First-principles data

| compound | symmetry | system | theory | result |
|---|---|---|---|---|
| Mo2IrZn | P4/mmm, tetragonal | on the lattice of Fe2IrZn | AM05 | DOS within ~0.2 eV of EF 0.727 states/eV per atom; mean magnitude of the group velocity on the Fermi surface 4.367 10⁵ m/s |
| Y2PdTe | R-3m | - | PBEsol | DOS within ~0.2 eV of EF 0.632 states/eV per atom; mean magnitude of the group velocity on the Fermi surface 3.325 10⁵ m/s; G_VRH 27.84 GPa; Young's modulus E in the Hill approximation 73.61 GPa; elastic tensor component C11 104.3 GPa; elastic tensor component C12 40.28 GPa |
| NbZr3C4 | Pmmm, orthorhombic | - | r2SCAN | DOS within ~0.2 eV of EF 0.215 states/eV per atom |
| LaIrGa5 | P4/mmm, tetragonal | - | WC | DOS within ~0.2 eV of EF 0.322 states/eV per atom |
| TaNi | P4/nmm, tetragonal | +1.5% biaxial strain in the (001) plane | HISS | DOS within ~0.2 eV of EF 0.375 states/eV per atom; mean magnitude of the group velocity on the Fermi surface 5.993 10⁵ m/s; elastic strain energy 7.611 meV atom⁻¹; average in-plane stress (σxx + σyy)/2 (tensile > 0) 5.611 GPa |
| ScTiIrGa | P4mm, tetragonal | - | HSE06 | DOS within ~0.2 eV of EF 0.657 states/eV per atom; mean magnitude of the group velocity on the Fermi surface 3.102 10⁵ m/s; G_VRH 69.30 GPa; Young's modulus E in the Hill approximation 178.3 GPa; elastic tensor component C11 262.1 GPa; elastic tensor component C12 46.09 GPa |
| Ba2TiNbO6 | Fm-3m | - | PBEsol | DOS within ~0.2 eV of EF 0.208 states/eV per atom; G_VRH 106.4 GPa; Young's modulus E in the Hill approximation 266.8 GPa; elastic tensor component C11 330.3 GPa; elastic tensor component C12 106.0 GPa; elastic tensor component C44 102.7 GPa |
| CaMgAl | Imma, orthorhombic | - | r2SCAN | DOS within ~0.2 eV of EF 0.536 states/eV per atom; orientationally averaged unscreened plasma frequency 5.261 eV; ρ0λ averaged over transport directions 13.15 10⁻¹⁶ Ω m² |
| WNbS2Se2 | P3m1, trigonal | - | r2SCAN+D3(BJ) | DOS within ~0.2 eV of EF 0.468 states/eV per atom |
| Mo2Si3C5 | R3m, rhombohedral | - | LDA | DOS within ~0.2 eV of EF 0.366 states/eV per atom |
| CaAuZn2 | R3m, rhombohedral | - | mBEEF | DOS within ~0.2 eV of EF 0.445 states/eV per atom; mean magnitude of the group velocity on the Fermi surface 7.254 10⁵ m/s |
| BaCu2Si | P63/mmc, hexagonal | - | OFR2 | DOS within ~0.2 eV of EF 0.400 states/eV per atom |
| ScRhNiCd | F-43m, cubic | - | HISS | DOS within ~0.2 eV of EF 0.454 states/eV per atom; mean magnitude of the group velocity on the Fermi surface 4.387 10⁵ m/s |
| CaRhGa3 | I4mm, tetragonal | - | PBEsol | DOS within ~0.2 eV of EF 0.502 states/eV per atom; G_VRH 24.25 GPa; Young's modulus E in the Hill approximation 65.94 GPa; elastic tensor component C11 101.8 GPa; elastic tensor component C12 49.06 GPa; elastic tensor component C13 74.32 GPa |
| NbGa3 | I4/mmm | +0.8% uniaxial strain along [001] | LDA | DOS within ~0.2 eV of EF 0.170 states/eV per atom; mean magnitude of the group velocity on the Fermi surface 3.424 10⁵ m/s |
| Fe2CoPd3 | P2/m, monoclinic | - | r2SCAN | DOS within ~0.2 eV of EF 0.595 states/eV per atom; spin polarization ratio near the Fermi energy -60.31 %; maximum site-projected spin moment 3.333 μB |